compound & case & functional & remark & ¹⁷O quadrupole coupling C_Q (eQV_zz/h) [MHz] \\
\hline
amorphous In-Zn mixed oxide with a molar In-to-Zn ratio of 1:2 & O atom (bonded to 2 In and 2 Zn; 2.90 Å from the defect) at interstitial H (charge +1; as a hydroxyl; nearest metals Zn at 2.4 Å, Zn at 2.4 Å, Zn at 2.5 Å, Zn at 2.6 Å and In at 2.6 Å) & LAK on r2SCAN geometries & such values missed their lab check; a learned potential made the glass & -2.17 \\